DFT results

Crystal; Case; Theory; Remark; Result
formation of AlH* and hfac* from AlH(hfac)* on the Ru(0001) substrate; hfac: hexafluoroacetylacetonate; rev-vdW-DF2; this method puts whole depositions too far uphill; reaction energy with each species adsorbed separately 1.00 eV
Cl-covered Si(001)-2×1 with rebonded SB steps; reaction SiH3(g) + Cl* → SiH3Cl(g) (abstraction by a radical) at a surface Si atom that is rebonded to a step, 4.73 nm² cell; HSE06-D3(BJ)//r2SCAN+rVV10 with a ωB97M-V cluster correction; not checked against measurements; "reaction energy after desorption of the gaseous product, relative to the separated reactants -0.55 eV; pre-desorption reaction energy, from separated reactants to adsorbed products -1.00 eV; desorption energy of the gaseous product 0.45 eV"
surface step RuCl2(CO)3(ads) → RuCl(CO)3(ads) + Cl(ads) on CsCl-structured RuSi(110) with mixed Ru/Si termination; -; RPBE//rev-vdW-DF2; this method puts whole depositions too far uphill; reaction energy with each species adsorbed separately -0.24 eV
amorphous Ta2O5 with 4.7 OH per 100 Å² of surface; reaction O-H* + MoO2Br2 → O-MoOBr2(OH)*, in-plane cell area 1.27 nm²; ωB97M-V//r2SCAN+rVV10; "not checked against measurements; one patch of a glass that a learned potential made; other bonds change too; the slab has a lower form"; ΔE_rxn (separated reactants → adsorbed products, surface annealed) -1.42 eV
α-cristobalite SiO2(101) with 4.9 OCH3 per nm²; reaction OMe* + aniline → NHPh* + MeOH, 1.63 nm² cell; r2SCAN+rVV10; not checked against measurements; "adsorbed-product state energy with respect to the isolated reactants -0.14 eV; overall energy change of reaction from isolated reactants to isolated products 0.25 eV; desorption energy of the gaseous by-product 0.39 eV"
bare Cu(111); reaction MoF6 → MoF5* + F*, 0.88 nm² cell; RPBE//r2SCAN+rVV10; not checked against measurements; adsorbed-product state energy with respect to the isolated reactants 1.56 eV
CH3NH* → CH3N* + H* on C49 TiSi2(021) (Si-terminated, a < c < b setting); -; rev-vdW-DF2; not checked against measurements; reaction energy with each species adsorbed separately 0.05 eV
surface reaction CH3N(C)CH2CNCH2_ads → CH3N(C)CH2CNCH_ads + H_ads on single-crystal Ni(111); -; RPBE//rev-vdW-DF2; not checked against measurements; reaction energy with each species adsorbed separately -0.01 eV